[r2SCAN+rVV10] MgHgSe2 [Cm]: computed direct band gap = 1.18 eV, computed E_g^SOC = 1.10 eV
[r2SCAN] GaMnZr2 [P4/mmm, tetragonal]: CIELAB lightness = 78, redness (a*) = 2, yellowness (b*) = 5, CIELAB chroma C* = 6
[r2SCAN] AcCaRhZn [Amm2, orthorhombic]: N(E_F) including spin-orbit coupling = 0.57 per eV per atom
[r2SCAN+U+rVV10 shifted to the HSE06 gap] TlCaMnBr6 [P-3]: long-wavelength limit of the optical refractive index n_∞ = 2.39, ε_∞ = 5.69, refractive index at a wavelength of 589 nm = 1.75, birefringence in the long-wavelength limit = 0.105, birefringence value (Δn) at λ = 589 nm = 0.444, direct absorption onset at α = 1 μm⁻¹ = 1.09 eV
[r2SCAN] CCr2Si2Y [P4/mmm, tetragonal]: magnetic moment per atom = 0.00 μB/atom
[r2SCAN+rVV10] CeCsMnTe3 [Cmcm, orthorhombic]: DOS effective mass m_d* of the conduction band = 16 mₑ, electron effective density of states (Nc) at 300 K = 1.6e+21 per cm³, energy separation to the next conduction band of the same spin = 0.00 eV, hole DOS effective mass = 27 mₑ, effective valence band density of states (300 K) = 3.5e+21 per cm³, separation of the two highest valence bands in the VBM spin channel = 0.00 eV
[r2SCAN+U shifted to the HSE06 gap] BrCl6K2U [P1, triclinic]: long-wavelength limit of the optical refractive index n_∞ = 1.72, ε_∞ = 2.97, refractive index at a wavelength of 589 nm = 1.79, birefringence in the long-wavelength limit = 0.059, birefringence value (Δn) at λ = 589 nm = 0.571, direct absorption onset at α = 1 μm⁻¹ = 1.88 eV
[r2SCAN] AlCu2La [R-3m, rhombohedral]: EFG V_zz (La) = -8.58 ×10²¹ V/m², asymmetry parameter η of the La EFG tensor = 0.00, modulus of the lanthanum nuclear quadrupole coupling e²Qq/h = 42.7 MHz, max. NQR freq. (La) = 9.16 MHz, EFG V_zz (Cu) = 6.92 ×10²¹ V/m², asymmetry parameter η of the Cu EFG tensor = 0.00
[r2SCAN] N3Sn2Ti5 [R-3m, rhombohedral]: interband contribution to ε_2 at 3 eV = 10, interband contribution to ε_2 at 5 eV = 9.7
[r2SCAN] Al5Fe [I4/mcm, tetragonal]: ρλ product along the least favorable axis = 30.1 ×10⁻¹⁶ Ω m²
[r2SCAN] BaP2Rh4 [P42/mnm, tetragonal]: 11 component of the elastic stiffness tensor in Voigt notation = 167 GPa, 12 component of the elastic stiffness tensor in Voigt notation = 143 GPa, 13 component of the elastic stiffness tensor in Voigt notation = 135 GPa, 33 component of the elastic stiffness tensor in Voigt notation = 261 GPa, 44 component of the elastic stiffness tensor in Voigt notation = 66.9 GPa, 66 component of the elastic stiffness tensor in Voigt notation = 91.3 GPa
[r2SCAN] HfNi5 [Cmmm, orthorhombic]: N(E_F) including spin-orbit coupling = 0.98 per eV per atom, cohesive energy E_c including the spin-orbit interaction = 5.06 eV atom⁻¹
[r2SCAN] Ca4Pd2Pt [R-3m, rhombohedral]: avg. Bader charge (Ca) = 1.31 e, avg. Bader charge (Pd) = -1.77 e, avg. Bader charge (Pt) = -1.69 e
[r2SCAN+SOC] CsMgF3 [Pm-3m]: valence-band Δ_SO = 0.37 eV, valence-band spin splitting Δ_v = 0.00 meV, coefficient α of the SOC-induced valence-band spin splitting = 0.00 eV Å, SOC-induced conduction-band spin splitting = 0.00 meV, SOC-induced spin-splitting parameter α (conduction band) = 0.00 eV Å
[HSE06] BaS4SiZn [Fdd2, orthorhombic]: computed direct band gap = 4.26 eV, computed E_g^SOC = 4.14 eV
[r2SCAN+rVV10] Hg2TeBr3 [P21/c]: n(Hg 5d) per atom summed over filled states = 10, band center ε_5d − E_VBM of occupied Hg states = -5.90 eV, n(Te 5s) per atom summed over filled states = 1.9, band center ε_5s − E_VBM of occupied Te states = -10.85 eV, n(Te 5p) per atom summed over filled states = 4.1, band center ε_5p − E_VBM of occupied Te states = -2.40 eV